Computed values

PBEsol ΔSCF on r2SCAN+rVV10 geometries predicts that a surface Rh atom (bonded to H and 9 Rh, and to Si of the adsorbate; 0.2 Å above the adsorbate-free surface's top heavy atom) beside reacted SiH(NMe2)3 (split into C6H18N3Si (on Rh) and H (on Rh)) on bare Rh(111) (coverage 1.01 per nm²) (remark: its lab check passed, but had no case like this; other products may be lower) has a Rh 3d5/2 core-electron binding energy (CEBE) from E_F on a scale anchored to one measured line of 307.04 eV and a Rh 3d5/2 binding energy shift relative to the substrate peak of -0.18 eV.